{"compound": "LaPd2Al", "space_group": "Pnma, orthorhombic", "method": "DFT (r2SCAN)", "lightness (L*)": 78, "CIE a*": 2, "colour coordinate b*": 4, "C* (CIELAB color)": 5}
{"compound": "La3Cu3In", "space_group": "Cmcm", "method": "DFT (r2SCAN)", "lightness (L*)": 83, "CIE a*": -2, "colour coordinate b*": 10, "C* (CIELAB color)": 10}
{"compound": "Ni4RhPt4", "space_group": "I4/mmm, tetragonal", "method": "DFT (r2SCAN)", "lightness (L*)": 88, "CIE a*": -2, "colour coordinate b*": 5, "C* (CIELAB color)": 5}
{"compound": "Y12Pd6In", "space_group": "Im-3, cubic", "method": "DFT (r2SCAN)", "lightness (L*)": 78, "CIE a*": 2, "colour coordinate b*": 1, "C* (CIELAB color)": 3}
{"compound": "CaAg2In2", "space_group": "C2/m, monoclinic", "method": "DFT (r2SCAN)", "lightness (L*)": 83, "CIE a*": -1, "colour coordinate b*": 3, "C* (CIELAB color)": 4}
{"compound": "Co3Cu2Al8", "space_group": "Cmmm, orthorhombic", "method": "DFT (r2SCAN)", "lightness (L*)": 74, "CIE a*": 3, "colour coordinate b*": 4, "C* (CIELAB color)": 5}
{"compound": "SrNiZnGa", "space_group": "R3m, rhombohedral", "method": "DFT (r2SCAN)", "lightness (L*)": 76, "CIE a*": 3, "colour coordinate b*": 1, "C* (CIELAB color)": 3}
{"compound": "Sr2AgGeSi2", "space_group": "Fmmm", "method": "DFT (r2SCAN)", "lightness (L*)": 71, "CIE a*": -2, "colour coordinate b*": -4, "C* (CIELAB color)": 4}
{"compound": "Ca2MgRh4Ge3", "space_group": "P-4m2, tetragonal", "method": "DFT (r2SCAN)", "lightness (L*)": 80, "CIE a*": 1, "colour coordinate b*": 2, "C* (CIELAB color)": 3}
{"compound": "La4SiBiSe2", "space_group": "P2/m, monoclinic", "method": "r2SCAN+rVV10", "lightness (L*)": 62, "CIE a*": -1, "colour coordinate b*": -4, "C* (CIELAB color)": 4}
{"compound": "BiPdSe", "space_group": "P213", "method": "DFT (r2SCAN)", "lightness (L*)": 76, "CIE a*": 3, "colour coordinate b*": -1, "C* (CIELAB color)": 3}
{"compound": "La2NiPt3In2", "space_group": "P3m1", "method": "DFT (r2SCAN)", "lightness (L*)": 75, "CIE a*": -1, "colour coordinate b*": 4, "C* (CIELAB color)": 4}
{"compound": "PtSeCl", "space_group": "P42/mmc, tetragonal", "method": "DFT (r2SCAN)", "lightness (L*)": 76, "CIE a*": -2, "colour coordinate b*": 4, "C* (CIELAB color)": 4}
{"compound": "Cu3AsSeS3", "space_group": "Cm, monoclinic", "method": "DFT (r2SCAN)", "lightness (L*)": 62, "CIE a*": 2, "colour coordinate b*": -5, "C* (CIELAB color)": 5}
{"compound": "Sc6RuGe2", "space_group": "P-62m, hexagonal", "method": "DFT (r2SCAN)", "lightness (L*)": 73, "CIE a*": -3, "colour coordinate b*": -3, "C* (CIELAB color)": 4}
{"compound": "Cu2CoTe3", "space_group": "C2/m", "method": "DFT (r2SCAN)", "lightness (L*)": 72, "CIE a*": 3, "colour coordinate b*": 8, "C* (CIELAB color)": 9}
{"compound": "Ca5Mg2", "space_group": "R-3m", "method": "DFT (r2SCAN)", "lightness (L*)": 87, "CIE a*": -2, "colour coordinate b*": 11, "C* (CIELAB color)": 11}
{"compound": "AgTe2Se", "space_group": "R3m, rhombohedral", "method": "r2SCAN+rVV10", "lightness (L*)": 93, "CIE a*": 0.00, "colour coordinate b*": 0.00, "C* (CIELAB color)": 0.00}
{"compound": "Mg5Rh6Zn", "space_group": "Immm, orthorhombic", "method": "DFT (r2SCAN)", "lightness (L*)": 77, "CIE a*": 3, "colour coordinate b*": 1, "C* (CIELAB color)": 3}
{"compound": "Zr2Ti3Co2", "space_group": "C2/m, monoclinic", "method": "DFT (r2SCAN)", "lightness (L*)": 80, "CIE a*": 1, "colour coordinate b*": 0.00, "C* (CIELAB color)": 1}
{"compound": "Ti3TaGa2N2", "space_group": "P3m1, trigonal", "method": "DFT (r2SCAN)", "lightness (L*)": 78, "CIE a*": -4, "colour coordinate b*": 0.00, "C* (CIELAB color)": 4}
{"compound": "BaRhZnGa", "space_group": "R3m, rhombohedral", "method": "DFT (r2SCAN)", "lightness (L*)": 78, "CIE a*": 0.00, "colour coordinate b*": 2, "C* (CIELAB color)": 2}
{"compound": "Ag6GaAl", "space_group": "P4/mmm, tetragonal", "method": "DFT (r2SCAN)", "lightness (L*)": 93, "CIE a*": -3, "colour coordinate b*": 10, "C* (CIELAB color)": 10}
{"compound": "MgIr4Ge6", "space_group": "I-42m", "method": "DFT (r2SCAN)", "lightness (L*)": 69, "CIE a*": 0.00, "colour coordinate b*": -5, "C* (CIELAB color)": 5}
{"compound": "HoCu4Al8", "space_group": "I4/mmm, tetragonal", "method": "DFT (r2SCAN)", "lightness (L*)": 84, "CIE a*": 0.00, "colour coordinate b*": -1, "C* (CIELAB color)": 1}
{"compound": "Ba6Bi2NS", "space_group": "Fm-3m, cubic", "method": "r2SCAN+rVV10", "lightness (L*)": 64, "CIE a*": 1, "colour coordinate b*": -3, "C* (CIELAB color)": 3}
{"compound": "Y3Mg3PtCuGa", "space_group": "P-6, hexagonal", "method": "DFT (r2SCAN)", "lightness (L*)": 83, "CIE a*": -6, "colour coordinate b*": 4, "C* (CIELAB color)": 7}
{"compound": "Mg2Al7", "space_group": "P-31m", "method": "DFT (r2SCAN)", "lightness (L*)": 95, "CIE a*": -1, "colour coordinate b*": 0.00, "C* (CIELAB color)": 1}
{"compound": "La2Cu2AsO2S", "space_group": "P4mm, tetragonal", "method": "DFT (r2SCAN)", "lightness (L*)": 53, "CIE a*": -5, "colour coordinate b*": -3, "C* (CIELAB color)": 6}
{"compound": "Y4ON3", "space_group": "Pm-3m", "method": "DFT (r2SCAN)", "lightness (L*)": 31, "CIE a*": -2, "colour coordinate b*": -27, "C* (CIELAB color)": 27}
{"compound": "CaY4Se5", "space_group": "I4/m, tetragonal", "method": "DFT (r2SCAN)", "lightness (L*)": 71, "CIE a*": 15, "colour coordinate b*": 64, "C* (CIELAB color)": 66}
{"compound": "LaCu3Ga2", "space_group": "Cmmm", "method": "DFT (r2SCAN)", "lightness (L*)": 80, "CIE a*": 4, "colour coordinate b*": 6, "C* (CIELAB color)": 7}